Simulation summary

compound & space group & system & functional & result & experiment \\
\hline
silver lithium sulfide (AgLiS) & Cmcm, orthorhombic & (100) facet, 9.0 Å film & PBE & specific surface energy 0.4 J/m^2 & - \\
SnS2 (tin disulfide) & Fd-3m, cubic & - & HSE06@PBE & calculated direct gap Eg,dir 2.151 eV & SnS2 (CdI2 type, P-3m1): smallest direct gap = 2.88 eV (single crystal, forbidden direct transitions, optical absorption) \\
indium gallium aluminum antimonide (In2GaAl3Sb6) & C2, monoclinic & - & PET-OMat-S+D3(BJ) (machine-learned potential) & VRH shear modulus G 24.10 GPa; Young's modulus E in the Hill approximation 61.83 GPa; highest Γ-point phonon frequency of the simulation cell 314.0 cm⁻¹; alloy formation enthalpy from the P-4m2 parent compounds GaAlSb2 and InAlSb2 1.385 meV atom⁻¹; ν (Hill average) 0.283; empirical Vickers hardness estimate 3.639 GPa & - \\
beryllium zinc oxide (BeZnO2) & P3m1, trigonal & (11-20) facet, 8.9 Å film & HSE06 & electron affinity χ 3.0 eV & - \\